optPBE-vdW run on Hg3Se2Te in P3m1 finished: lowest optical-branch frequency at the BZ center (negative for an imaginary mode) = 13.62 1/cm
vdW-DF2 run on Mg2GeO4 in Fd-3m, +3% uniaxial strain along [001], other dimensions held finished: lowest optical-branch frequency at the BZ center (negative for an imaginary mode) = 184.7 1/cm